Computed values

Q: What does LAK ΔSCF on r²SCAN geometries give for an O atom (neighbours Ga at 2.01 Å (which has 5 O), In at 2.11 Å (5 O), In at 2.17 Å (6 O); 2.05 Å from the defect) at an O vacancy (charge +2; the missing O was bonded to 3 In and 1 Ga; nearest metals In at 2.0 Å, In at 2.2 Å, Ga at 2.8 Å, In at 2.8 Å and In at 3.5 Å) in melt-quenched amorphous InGaZnO4 (quench rate 270 K/ps) (remark: not checked against measurements; a learned potential made the glass; the structure isn't a minimum in HSE06; includes a lasting rearrangement of the glass; without the cell's charged background, about 0.2 eV higher per unit of positive charge)?
A: The core-level O 1s binding-energy shift (relative to its element's mean in the defect-free film) is -0.12 eV.